Crystal & System & Functional & Remark & Site-projected s spin magnetisation (PAW sphere) [electrons] \\
\hline
underdense amorphous InGaZnO4 of density 5.53 g/cm³ & H atom (neighbours In at 1.97 Å (which has 4 O), In at 1.98 Å (5 O), In at 2.40 Å (4 O); nearest O at 2.43 and 2.50 Å) at an O vacancy holding one H (charge 0; as H on metal; the missing O was bonded to 3 In and 1 Zn; nearest metals In at 1.8 Å, Zn at 2.2 Å, In at 2.5 Å, In at 2.7 Å and In at 2.8 Å) & HSE06 on r2SCAN geometries & a learned potential made the glass; it may ionize in a larger cell; this form is never the stable one in HSE06 & 0.015 \\